* threefold-coordinated Si with two O and one Si neighbours and an unpaired dangling bond, near the SiO₂/Si(110) interface, 1.4 Å into the amorphous SiO2 from interface 1, total charge 0, reaction: among the atoms of Si• + H2S, a step that breaks S-H and forms Si-H: HISS (remark: one path at one site in one model; the reactants have a lower arrangement; not checked against measurements) energy of the initial state relative to the neutral dangling bond alone and H2S in the gas 0.70 eV
* •Si≡O_3 centre near the polar-face 4H-SiC/SiO₂ interface, 4.6 Å into the amorphous SiO2 from interface 1, the Si face, (0001), of 4H-SiC against SiO2, total charge 0, reaction: Si• + H2S → Si-SH + H: LC-ωPBE (remark: one path at one site in one model; an end point may not be fully relaxed; the path dips below its start; not checked against measurements) energy of the initial state relative to the neutral dangling bond alone and H2S in the gas 0.31 eV